First-principles data

HSE06 gives W-substitutional Zn in freestanding ML 2H-WS$_2$ (remark: not checked against measurements) an E$_{form}$ (neutral, hcp Zn and bcc W references) of 5.48 eV. r2SCAN+rVV10 gives the reaction Si-O + H2O → Si-OH + H-O of one molecule with one Si-O bond in BPSG with an atomic ratio B:P:Si = 3:2:14 (modeled as Si$_{28}$B$_6$P$_4$O$_{75}$) (at one 1.62 Å bond picked for a low transition state, with the attacked Si bonded to 4 O, and the leaving O to 2 Si at an angle of 133° to the bond) (remark: this method missed its lab check on reaction energies; the glass is a bond-switching model) a reaction free energy ΔG (T = 25 °C, p = 1 bar for each gas) of -0.03 eV, a reaction free energy ΔG (T = 400 °C, p = 1 bar for each gas) of 0.59 eV and a reaction free energy ΔG (T = 900 °C, p = 1 bar for each gas) of 1.37 eV. HSE06 on r2SCAN geometries predicts that an O atom (bonded to 1 In and 3 Zn; 3.04 Å from the defect) at interstitial H (charge -1; as H on metal; nearest metals Zn at 1.7 Å, In at 2.1 Å, Zn at 2.9 Å, In at 2.9 Å and Ga at 3.3 Å) in amorphous InGaZnO4 of low density (4.75 g/cm³) (remark: such values missed their lab check; a learned potential made the glass; usually not the lowest form at this charge) has a C_Q(¹⁷O) of 3.90 MHz. ωB97M-V//r2SCAN+rVV10 gives the reaction H* + H* → H2(g) (recombinative desorption) at two bonded surface atoms (Ga-H and As-H) on Al$_{0.5}$Ga$_{0.5}$As (110) surface, otherwise clean (1.36 nm² cell) (remark: not checked against measurements; one random arrangement of the alloy) a reaction energy with products at infinite separation of 0.21 eV, an E$_{rxn}$, adsorbed final state, no desorption of 0.10 eV and an E$_{des}$ (product) of 0.12 eV. PBEsol + harmonic transition-state theory on rescaled r2SCAN geometries and vibrations predicts that migration of the C interstitial in CoSi (P2$_1$3) (remark: not checked against measurements; most of the impurity would be trapped at vacancies, so a measured diffusivity would be lower) has a base-10 logarithm of the diffusivity D (m²/s) at 100 °C of -14.4, a base-10 logarithm of the diffusivity D (m²/s) at 400 °C of -10.8, a base-10 logarithm of the diffusivity D (m²/s) at 800 °C of -9.2, an Arrhenius activation energy E$_a$ of diffusion at 400 °C of 0.58 eV and a log₁₀ of the diffusivity prefactor in m²/s at 400 °C of -6.4. r2SCAN+rVV10 gives a slab model of the orthorhombic Pca21 HfO$_2$ (101) surface (free-standing, 8 cation layers) (polar axis c, with 3 H2O taken up on each face and 1 × (H⁺ taken off on the positive face and H⁺ added on the negative face) per 36 Å² cell) (remark: not checked against measurements) a film-center polar displacement along the bulk polar direction divided by the bulk polar displacement of 105 %, an absolute in-plane polar displacement of the cations with respect to the anions at mid-film of 0.203 Å and a polar displacement Δz (cation minus anion) in the central layers of the slab, toward the positive surface of 0.225 Å. r2SCAN+rVV10 predicts that a single Pd adatom on graphene (unreacted with the surface) (remark: this method missed its lab check) has an adatom adsorption energy vs. free atom, sign chosen so that positive means bound of 1.51 eV. RPBE//rev-vdW-DF2 gives the reaction Al(CH3)Cl* → AlCl* + CH3* on Rh(111) (remark: this method puts whole depositions too far uphill) a ΔE of reaction with adsorbates at infinite separation of 0.04 eV. transition-state theory on ωB97M-V//r2SCAN+rVV10 with a CCSD(T) cluster correction gives the reaction SiH4(g) + Cl* → H* + SiH3Cl(g) (exchange with a surface group; the two bonds swap partners) at a surface Si atom on Cl/Si(001)-(2×1) with one subsurface Ge atom under the active site (2.36 nm² cell) (remark: not checked against measurements) a log10 of the rate in s⁻¹ per unoccupied site for gas-phase reactant at 1 Torr crossing the barrier at 400 °C of -9.5, a log10 of the rate in s⁻¹ per unoccupied site for gas-phase reactant at 1 Torr crossing the barrier at 600 °C of -6.6, a log10 of the rate in s⁻¹ per unoccupied site for gas-phase reactant at 1 Torr crossing the barrier at 800 °C of -4.7 and a log10 of the rate in s⁻¹ per unoccupied site for gas-phase reactant at 1 Torr crossing the barrier at 1000 °C of -3.4. r2SCAN+rVV10 predicts that a free-standing (112) film of 8 cation layers cut from tetragonal (P42/nmc) ZrO2 (indexed on a 3.6 × 3.6 × 5.2 Å cell, with 1 × (O replaced by NH) on each face per 37 Å² cell) (remark: not checked against measurements; it may have no barrier to the lower form; sensitive to the arrangement of H; only metastable; the k-mesh can miss a band edge) has an electron affinity from the bulk CBM, averaged over both surfaces of 2.56 eV. ωB97M(2)//PBE0-D3(BJ) gives the gas-phase reaction GaH2(NEtMe) → GaH2(NHMe) + C2H4 (remark: not checked against measurements) an enthalpy of reaction at 298 K of 80.6 kJ mol⁻¹. one-shot HSE06 on r2SCAN+rVV10 orbitals and geometries predicts that an unsupported (100) thin film of β-phase (C2/m) Ga$_2$O$_3$ with a thickness of 4 cation layers (indexed on a 12.2 × 3.0 × 5.8 Å cell, bare) (remark: this method missed its lab check; the k-mesh can miss a band edge) has an ionisation energy from the bulk band edge (mean of both faces) of 8.20 eV. transition-state theory on RPBE//r2SCAN+rVV10 predicts that the ligand transfer F* + Hacac → acac* + HF, which hands acac to a top Zr atom (originally bonded to 6 F) on β-ZrF$_4$(100) surface (1.54 nm² cell) (remark: r2SCAN+rVV10 missed its lab check on barriers; the products lie above the transition state) has a log10 of the rate constant (s⁻¹) from the adsorbed state at 150 °C of 6.0, a log10 of the rate constant (s⁻¹) from the adsorbed state at 250 °C of 7.4 and a log10 of the rate constant (s⁻¹) from the adsorbed state at 350 °C of 8.3. PBEsol at r2SCAN's lattice gives Mg on Ga's site next to interstitial H in wurtzite GaN (P63mc) (charge 0, Cs symmetry, local vibrational mode: the highest of 4, mainly a stretch of N-H) a harmonic wavenumber ν̃ of 3152 cm-1. RPBE on rescaled r2SCAN geometries predicts that H at an interstitial site in V$_2$AlC (P6$_3$/mmc) (another low site, H next to 3 Al and 2 V, 1.67 Å from the nearest ideal Al site) (remark: not checked against measurements) has a relative energy (above r2SCAN's most stable site, which has H next to 3 V and 3 Al and 1 C; without zero-point energy) of 0.22 eV. LDA predicts that B4-type AlN with 16.7% of its cation sites occupied by Y, columnar dopant ordering along the c axis (stress-free, Al40Y8N48 cell) has a basal-plane static dielectric constant at fixed strain of 9.61 and an ε$_∥$(0) for E ∥ c at fixed strain of 11.50.